Calculated properties

| Formula | Symmetry | Case | Functional | Result |
|---|---|---|---|---|
| monoclinic ordered Ge0.5Si0.5O2 | C2 | - | PBE | length of lattice vector a 9.006 Å; unit-cell edge length b 5.093 Å; cell length c 8.512 Å; ρ_calc 2.802 g/cm³; conventional unit cell angle β 90.96 ° |
| rhombohedral Si2CGe | R3m | phosphorus-for-carbon substitution, 1 in 7 | PBE | length of lattice vector a 3.568 Å; mean dopant-site bond length (CN = 4) 2.409 Å |